Simulation summary

r²SCAN run on Ru1 S1 Se1 (space group P213, cubic) (remark: signs depend on the cell's orientation) finished: d14 coefficient = 0.4 pC/N
r²SCAN run on barium titanium oxide Ba2Ti11O24 (space group P1, triclinic) (remark: signs depend on the cell's orientation) finished: d21 coefficient = 1.8 pC/N, d22 coefficient = -2.6 pC/N, d23 coefficient = -0.2 pC/N, d24 coefficient = -2.7 pC/N, d25 coefficient = -3.3 pC/N, d26 coefficient = 7.9 pC/N
r2SCAN and HSE06 run on SrLaZnRuO6 (space group Pc) (remark: signs depend on the cell's orientation) finished: d31 coefficient = -1.1 pC/N, d32 coefficient = 0.4 pC/N, d33 coefficient = 1.2 pC/N, d35 coefficient = -1.0 pC/N
r²SCAN run on bismuth dioxide (space group Pmc21, orthorhombic) (remark: signs depend on the cell's orientation) finished: d15 coefficient = -4.8 pC/N, d24 coefficient = 22.1 pC/N, d31 coefficient = -1.4 pC/N, d32 coefficient = 8.9 pC/N, d33 coefficient = -9.8 pC/N
r²SCAN run on delta1-lithium zinc phosphate (remark: signs depend on the cell's orientation) finished: d15 coefficient = -4.2 pC/N, d24 coefficient = 3.5 pC/N, d31 coefficient = -1.7 pC/N, d32 coefficient = 1.4 pC/N, d33 coefficient = 0.0 pC/N
r2SCAN+U and HSE06 run on Nb4VO12 (space group P1) (remark: signs depend on the cell's orientation) finished: d21 coefficient = -5.6 pC/N, d22 coefficient = -15.5 pC/N, d23 coefficient = 7.9 pC/N, d24 coefficient = 5.4 pC/N, d25 coefficient = 1.9 pC/N, d26 coefficient = 1.9 pC/N
r²SCAN run on BaGeSi3O9 (space group P-6c2) (remark: signs depend on the cell's orientation) finished: d22 coefficient = 0.4 pC/N
r²SCAN run on Ge1 P4 Si1 Zn2 (space group I-4, tetragonal) (remark: signs depend on the cell's orientation) finished: d14 coefficient = -0.4 pC/N, d15 coefficient = 0.2 pC/N, d31 coefficient = -0.1 pC/N, d36 coefficient = -1.2 pC/N
r²SCAN run on yttrium molybdate (space group P-421m, tetragonal) (remark: signs depend on the cell's orientation) finished: d14 coefficient = 5.4 pC/N, d36 coefficient = 0.1 pC/N
r2SCAN+rVV10 and r2SCAN run on 6H-cadmium iodide (space group P3m1, trigonal) (remark: signs depend on the cell's orientation) finished: d15 coefficient = 3.9 pC/N, d22 coefficient = 0.0 pC/N, d31 coefficient = -0.1 pC/N, d33 coefficient = 0.3 pC/N
r²SCAN run on B5 F3 O7 Sr1 (space group Cmc21, orthorhombic) (remark: signs depend on the cell's orientation) finished: d15 coefficient = 0.7 pC/N, d24 coefficient = 1.9 pC/N, d31 coefficient = -0.6 pC/N, d32 coefficient = 2.0 pC/N, d33 coefficient = 5.6 pC/N
r2SCAN+rVV10 and r2SCAN run on CdZnTe2 (space group R3m) (remark: signs depend on the cell's orientation) finished: d15 coefficient = -1.5 pC/N, d22 coefficient = 0.3 pC/N, d31 coefficient = -0.3 pC/N, d33 coefficient = 0.5 pC/N
r2SCAN+U and HSE06 run on scandium aluminum chromium oxide Sc2AlCrO6 (space group R3, rhombohedral) (remark: signs depend on the cell's orientation) finished: d11 coefficient = 0.5 pC/N, d14 coefficient = -0.4 pC/N, d15 coefficient = 0.9 pC/N, d22 coefficient = -0.9 pC/N, d31 coefficient = -1.1 pC/N, d33 coefficient = 8.0 pC/N
r2SCAN+rVV10 and r2SCAN run on MgMoTeO6 (space group P21212) (remark: signs depend on the cell's orientation) finished: d14 coefficient = 1.2 pC/N, d25 coefficient = -4.0 pC/N, d36 coefficient = -0.7 pC/N
r²SCAN run on Cu2Ga2SeS3 (space group C2) (remark: signs depend on the cell's orientation) finished: d34 coefficient = 1.2 pC/N, d36 coefficient = 0.2 pC/N
r2SCAN+rVV10 and r2SCAN run on As1 Mg1 Sb1 Sr2 (space group Cmc21, orthorhombic) (remark: signs depend on the cell's orientation) finished: d15 coefficient = 1.0 pC/N, d24 coefficient = -18.8 pC/N, d31 coefficient = 3.3 pC/N, d32 coefficient = -9.0 pC/N, d33 coefficient = 4.3 pC/N
r2SCAN+U and HSE06 run on magnesium scandium vanadium oxide MgSc2VO6 (space group P1, triclinic) (remark: signs depend on the cell's orientation) finished: d11 coefficient = 0.4 pC/N, d12 coefficient = -2.4 pC/N, d13 coefficient = -0.8 pC/N, d14 coefficient = 1.4 pC/N, d15 coefficient = 7.8 pC/N, d16 coefficient = 3.7 pC/N
r2SCAN+rVV10 and r2SCAN run on silver cadmium iodide (space group I-42m, tetragonal) (remark: signs depend on the cell's orientation) finished: d14 coefficient = -25.7 pC/N, d36 coefficient = -34.2 pC/N
r²SCAN run on NaB(OH)4 (space group P212121) (remark: signs depend on the cell's orientation) finished: d14 coefficient = 9.0 pC/N, d25 coefficient = 28.9 pC/N, d36 coefficient = 10.4 pC/N
r2SCAN+rVV10 and HSE06 run on Ag1 P2 Se6 V1 (space group P1, triclinic) (remark: signs depend on the cell's orientation) finished: d11 coefficient = -0.6 pC/N, d12 coefficient = -0.2 pC/N, d13 coefficient = -0.1 pC/N, d14 coefficient = 2.0 pC/N, d15 coefficient = -1.9 pC/N, d16 coefficient = -5.1 pC/N
r2SCAN+rVV10 and r2SCAN run on copper scandium telluride CuSc5Te8 (space group F-43m, cubic) (remark: signs depend on the cell's orientation) finished: d14 coefficient = 0.3 pC/N
r²SCAN run on Cu1 Ga1 S1 Se1 (space group Cc, monoclinic) (remark: signs depend on the cell's orientation) finished: d31 coefficient = -0.1 pC/N, d32 coefficient = 0.1 pC/N, d33 coefficient = 0.0 pC/N, d35 coefficient = 0.1 pC/N
r2SCAN+rVV10 and r2SCAN run on Zn3TeSe2 (space group Cc) (remark: signs depend on the cell's orientation) finished: d31 coefficient = 0.0 pC/N, d32 coefficient = 0.0 pC/N, d33 coefficient = 0.0 pC/N, d35 coefficient = -0.1 pC/N
r²SCAN run on Ge1 O6 Si1 Sn1 (space group P312, trigonal) (remark: signs depend on the cell's orientation) finished: d14 coefficient = 0.7 pC/N, d22 coefficient = 0.5 pC/N